Formula	Space group	Theory	Volume-normalised absorption cross-section of a small spherical particle in water over 400–700 nm [μm²/μm³]	Volume-normalised absorption cross-section of a small spherical particle in water over 700–1350 nm [μm²/μm³]
SrCa2SnO	P4/mmm	r2SCAN	11	4.3
CaGa6Rh	P4/mmm	r2SCAN	15	5.3
Au3Ca2Sr	Cmmm	r2SCAN	37	6.4
AuMgPtZn	I-4m2	r2SCAN	22	3.7
tetragonal Nb3Si	-	r2SCAN	12	4.0
AuSn4Te2Se	P2/m	r2SCAN+rVV10	11	3.5
Nb4Rh5Ti	P4/mmm	r2SCAN	10	4.6
Nb3Be2	P4/mbm	r2SCAN	14	5.0
Al3Ge3Sc	R-3	r2SCAN	8.8	2.8
NTaTi	Pnma	r2SCAN	15	4.9
Au6Cu5Si	Immm	r2SCAN	27	1.9
Ag2InSnSr	Imm2	r2SCAN	16	6.9
NaEuS2	R-3m	r2SCAN	6.3	7.6
NNiSiSr	P4/nmm	r2SCAN	22	10
CNbS2Ta	P3m1	r2SCAN+rVV10	11	12
Ag5La4Pd2	P2/m	r2SCAN	25	6.4